With r2SCAN+rVV10, we obtain for NaCl-type TbBi a mean atoms-in-molecules (AIM) charge on Tb of 1.59 e and a mean atoms-in-molecules (AIM) charge on Bi of -1.59 e. With r2SCAN+U, we obtain for monoclinic NaNi(SO$_{4}$)F·2H$_{2}$O (space group P2$_{1}$/m, No. 11) a mean atoms-in-molecules (AIM) charge on Na of 0.91 e, a mean atoms-in-molecules (AIM) charge on Ni of 1.44 e, a mean atoms-in-molecules (AIM) charge on H of 0.64 e, a mean atoms-in-molecules (AIM) charge on S of 4.06 e, a mean atoms-in-molecules (AIM) charge on O of -1.36 e and a mean atoms-in-molecules (AIM) charge on F of -0.79 e.